formula; space group; case; theory; remark; net magnetic moment μ [μB per atom]
VTiNbO6; Cm; (001) plane strained biaxially by +3%, remaining dimensions unchanged; r2SCAN meta-GGA; -; 0.22
Ti11VO24; Pmm2; -; r2SCAN meta-GGA; -; 0.03
CaZrMn4Si4; C2/m; -; DFT (PBE); -; 0.69
FeNiB2; I-4m2; under biaxial strain of -4.5% in the (110) plane; DFT (PBEsol); -; 0.18
HfV3O8; Pm; -; PBE0; -; 0.25
CoZnTe2; P-4m2; (001) plane strained biaxially by +3%, remaining dimensions unchanged; PBEsol+U; -; 0.00
Fe5Co2; Fmmm; under biaxial strain of +2.4% in the (001) plane; r2SCAN meta-GGA; -; 2.43
TiCr3N4; Pm-3m; -; HSEsol; not the ground state; 1.03